First-principles data

Calculations on As$_{3}$BiCdGe$_{2}$Mg (P1) with r2SCAN (remark: doubtful: the gap is so narrow that the bands may be inverted) yield an effective mass of electrons of 0.03 m₀.
Calculations on Ag$_{3}$Au$_{3}$F$_{2}$H$_{4}$ (Cm) with vdW-DF2 yield an effective mass of electrons of 0.39 m₀.
With AK13, we obtain for O$_{4}$PbZr (I$\bar{4}$m2) an effective mass of electrons of 0.76 m₀.
Calculations on Cu$_{2}$NbO$_{6}$Ta (C2/m) with r2SCAN (remark: doubtful) yield an effective mass of electrons of 1.91 m₀.
Calculations on AlLaS$_{6}$Sb$_{2}$ (R3m) with HSE06+D3(BJ) yield an effective mass of electrons of 0.34 m₀.
With r2SCAN, we obtain for Ba$_{4}$O$_{10}$Zr$_{3}$ (I4/mmm) an effective mass of electrons of 0.55 m₀.
With r2SCAN, we obtain for CuAl3As2Se2 (P-4m2) (remark: doubtful) an effective mass of electrons of 0.44 m₀.
Calculations on Hg$_{3}$SeTe$_{3}$Zn (Pmm2) with HISS yield an effective mass of electrons of 0.05 m₀.